Simulation summary

La4Ga2O9 cuspidine was studied in DFT (r2SCAN), where its energy spacing of the two uppermost valence bands equals 0.00 eV.

Rb3LaEr2Te6 (C2/m, no. 12) was studied in r2SCAN+rVV10, where its energy spacing of the two uppermost valence bands equals 0.00 eV.

Within DFT (r2SCAN), Ca2Pt3O8 (C2/m, no. 12) is found to have an energy spacing of the two uppermost valence bands of 0.02 eV.

Within DFT (r2SCAN), Tl2Ni3S4 (Fmmm, no. 69) is found to have an energy spacing of the two uppermost valence bands of 0.18 eV.

Rb3K2IO6 (C2/m) was studied in DFT (r2SCAN), where its energy spacing of the two uppermost valence bands equals 0.00 eV.

Within r2SCAN+rVV10, C10H18N4O4S3 (P-1, no. 2) is found to have an energy spacing of the two uppermost valence bands of 0.00 eV.

cubic perovskite CsCdF3 (Pm-3m, no. 221) was studied in DFT (r2SCAN), where its energy spacing of the two uppermost valence bands equals 0.00 eV.

Within r2SCAN+rVV10, K2Au2ThTe4 (C2/m, no. 12) is found to have an energy spacing of the two uppermost valence bands of 0.39 eV.

Within DFT (r2SCAN), CsClO2 (Cmcm, no. 63) is found to have an energy spacing of the two uppermost valence bands of 0.06 eV.

Within r2SCAN+rVV10, RaCeAs2 (R-3m, no. 166) is found to have an energy spacing of the two uppermost valence bands of 0.00 eV.

ZnSnAsP (R3m, no. 160) was studied in DFT (r2SCAN), where its energy spacing of the two uppermost valence bands equals 0.00 eV.

Li3ZrCl7 (Cm) was studied in r2SCAN+rVV10, where its energy spacing of the two uppermost valence bands equals 0.18 eV.

C14H15N3 (Cc, no. 9) was studied in r2SCAN+rVV10, where its energy spacing of the two uppermost valence bands equals 0.00 eV.

Within DFT (r2SCAN), Ag2Zr(PO4)2 (P-3, no. 147) is found to have an energy spacing of the two uppermost valence bands of 0.00 eV.

C20H24N8O6S6 (P-1) was studied in r2SCAN+rVV10, where its energy spacing of the two uppermost valence bands equals 1.56 eV.

BeSb2O6 (P42/mnm, no. 136) was studied in DFT (r2SCAN), where its energy spacing of the two uppermost valence bands equals 0.45 eV.

Within r2SCAN+rVV10, In2Se3 (P-3m1, no. 164) is found to have an energy spacing of the two uppermost valence bands of 0.15 eV.

Ba4SnF10 (I4/m) was studied in DFT (r2SCAN), where its energy spacing of the two uppermost valence bands equals 2.09 eV.

Within DFT (r2SCAN), LaAuOTe (P4/nmm, no. 129) is found to have an energy spacing of the two uppermost valence bands of 0.00 eV.

Ba4AsPBr2 (P2/m) was studied in r2SCAN+rVV10, where its energy spacing of the two uppermost valence bands equals 0.01 eV.

Within DFT (r2SCAN), NaLa2PaO6 (R3, no. 146) is found to have an energy spacing of the two uppermost valence bands of 0.01 eV.

Within DFT (r2SCAN), Mg5SnO4(BO3)2 (C2/m) is found to have an energy spacing of the two uppermost valence bands of 0.01 eV.

Within DFT (r2SCAN), PrNdO2Cl2 (P4mm, no. 99) is found to have an energy spacing of the two uppermost valence bands of 0.00 eV.

RbGaCl3 (P21/c, no. 14) was studied in r2SCAN+rVV10, where its energy spacing of the two uppermost valence bands equals 0.00 eV.